formula & case & theory & remark & E$_{vac}$(with adsorbate) − E$_{vac}$(without adsorbate) [eV] \\
\hline
(0001) surface of α-quartz (SiO$_2$) with 9.7 geminal silanol groups per nm² & reacted atomic O (turned into HO2 (with OH from the slab, on Si)), coverage 0.70 per nm² & r2SCAN on r2SCAN+rVV10 geometries & other products may be lower & 0.10 \\
surface-fluorinated ($\bar{1}$11)-oriented monoclinic HfO$_2$ (fluorine areal density 18.3 nm⁻²) & intact adsorbed MeOH, coverage 0.76 per nm² & r2SCAN on r2SCAN+rVV10 geometries & the surface is metastable, as it has a lower form; a bond of the surface opens & -0.52 \\